Simulation summary

[r²SCAN] CuPd3(001) (space group I4/mmm): specific surface energy = 1.75 J/m^2
[r²SCAN+rVV10] BiInS2 (space group Cmcm): formation energy per atom = -0.40 eV/atom
[HSE06] HgPb2O2I2 (space group C2/m): calculated direct band gap = 2.84 eV
[r²SCAN] Ga3IrTi2 (space group P6_3/mmc): shear modulus of elasticity = 90 GPa, Young's modulus E = 227 GPa
[the study of a defect (r²SCAN, along one configuration coordinate)] Al2CS (space group I-42d), point defect Li_Al: defect luminescence FWHM at 300 K = 0.48 eV, HR factor of the defect = 10.5
[r²SCAN] W2V2TaSi10 (space group I4/mmm): formation energy per atom = -0.36 eV/atom
[r²SCAN] Rh6MnSc5 (space group Immm): shear modulus of elasticity = 67 GPa, Young's modulus E = 175 GPa
[r²SCAN] Pt5Be4Cd (space group P4/mmm): volume = 12.4 Å³ per atom
[r²SCAN] Ti4GeN3 (space group P6_3/mmc): crystal density = 5.73 g/cm3, energy relative to competing phases = 10 meV atom⁻¹, E_coh per atom = 6.24 eV/atom, DOS at the Fermi level = 0.45 per eV per atom
[r²SCAN] Zn2HgS3 (space group Cc): high-frequency dielectric constant ε_∞ (r2SCAN) = 6.37
[r²SCAN+rVV10] SbAs3Te6 (space group P21/m), (20-3) surface: specific surface energy = 0.23 J/m^2
[r²SCAN+rVV10] CuTlTe(10-10) (space group P-6m2): specific surface energy = 0.40 J/m^2
[r²SCAN+rVV10] SrAs2P (space group C2/m): bulk modulus = 49 GPa
[r²SCAN] Zr3Mn4Ge4 (space group Immm): total magnetic moment per atom = 0.00 μB per atom
[r²SCAN] rock-salt HfN (space group Fm-3m), (100) surface: hydrogen adsorption energy calculated with the r²SCAN functional = -0.70 eV, chlorine adsorption energy calculated with the r²SCAN functional = -2.83 eV, hydrogen adsorption energy minus chlorine adsorption energy with the r2SCAN meta-GGA functional = 2.13 eV
[HSE06 with spin-orbit coupling where it matters, averaged at 300 K, over all directions] HgAg2SiTe3Se (space group Cm): avg. m_h* at the HSE06 level = 0.29 m_e
[r²SCAN] NiAl15Ge16O48 (space group C2): crystal density = 4.26 g/cm3, energy relative to competing phases = 49 meV atom⁻¹, E_coh per atom = 5.60 eV/atom
[r²SCAN+rVV10] Zr5S2(30-1) (space group C2/c): work function φ = 3.56 eV
[the study of adsorption in HSE06+D4 (starting from r²SCAN+rVV10's structures)] HgAg2SiTeSe3(010) (space group Cm): HSE06-D4 E_ad of O = 0.42 eV, HSE06-D4 E_ad of S = 0.41 eV, difference in adsorption energies ΔE_ads(O) − ΔE_ads(S) from D4-corrected HSE06 = 0.004 eV
[r²SCAN+U] BaCo3P4O14 (space group P2_1/c): largest site-resolved magnetic moment = 2.64 μ_B, J_s = 0.00 T, energetic preference for ferromagnetism over the lowest-lying alternative ordering = -2 meV per magnetic atom
[r²SCAN] GaRhTa(110) (space group Pnma): specific surface energy = 2.11 J/m^2
[LDA] Sn2Ta (space group Fddd): crystal density = 10.85 g/cm3, energy relative to competing phases = -47 meV atom⁻¹, DOS at the Fermi level = 0.52 per eV per atom
[band alignment in G0W0 (on r²SCAN's bands)] Ba4Zr3O10 (space group I4/mmm), (001) surface: ionization energy (G0W0) = 5.23 eV, E_vac − E_CBM (G0W0, most stable face) = -0.01 eV
[r²SCAN+U+rVV10] V2MgO5 (space group Cmcm): bulk modulus = 114 GPa
[r²SCAN] Co2Fe15Sm2(001) (space group Cm): specific surface energy = 1.89 J/m^2
[r²SCANh] Cd7MgAg16Si8S32 (space group Cm): volume = 22.2 Å³ per atom
[HSE06] BaLa2O4 (space group Fd-3m): total magnetic moment per atom = 0.00 μB per atom
[r²SCAN's bands with HSE06's correction to the gap (with spin-orbit coupling)] chalcopyrite silver gallium selenide, temperature: 300, doping: 20: calculated bandgap including spin-orbit coupling (negative if the bands overlap) = 1.36 eV
[r²SCAN] YAg3Te3 (space group R-3), (10-11) surface: specific surface energy = 0.34 J/m^2
[r²SCAN] RuTaP(013) (space group Pnma): work function φ = 4.25 eV
[r²SCAN] InRu5Hf4(110) (space group P4/mmm): work function φ = 4.43 eV
[r²SCAN] Mg2PtSn (space group P63/mmc): crystal density = 7.72 g/cm3, energy relative to competing phases = 20 meV atom⁻¹, E_coh per atom = 3.69 eV/atom, DOS at the Fermi level = 0.18 per eV per atom